Within PBEsol, V2RuFe (P4/mmm, no. 123) is found to have a length of lattice vector a of 2.923 Å, a unit-cell parameter c of 5.776 Å, a density of 8.708 g/cm3, a ⟨dNN⟩ of 2.498 Å, a minimum distance from Fe to its nearest neighbors of 2.474 Å and a first-shell Fe bond distance (max.) of 2.474 Å.